Computed values

At the r²SCAN+rVV10//rev-vdW-DF2 level, loss of one CH$_3$CH(CH$_3$)O ligand from adsorbed Ti(CH$_3$CH(CH$_3$)O)4 to give adsorbed Ti(CH$_3$CH(CH$_3$)O)3 and adsorbed CH$_3$CH(CH$_3$)O on Si-terminated TiSi$_2$(111) in the C54 structure, carrying 13.2 H per nm² (surface cell area 1.82 nm²) (remark: the same calculation in rev-vdW-DF2 missed its lab check on clean surfaces' barriers; the layer has a lower arrangement that the search missed; the saddle has no imaginary mode on a rigid slab; the surface itself rearranges; the search may have missed a lower arrangement of the layer; may include a further rebuilding of the surface; any barrier to entering the layer is left out) shows an apparent activation barrier, referenced to the gas-phase reactant of -0.41 eV.
According to optB88-vdW//rev-vdW-DF2, the surface reaction Ir(CH$_2$CHCH$_2$)$_3$_ads → Ir(CH$_2$CHCH$_2$)$_2$_ads + CH$_2$CHCH$_2$_ads on Ir(111) with an O precoverage of 7.4 × 10¹⁴ atoms/cm² (surface cell area 1.61 nm²) (remark: the same calculation in rev-vdW-DF2 missed its lab check on clean surfaces' barriers; any barrier to entering the layer is left out) has an apparent activation barrier, referenced to the gas-phase reactant of -1.10 eV.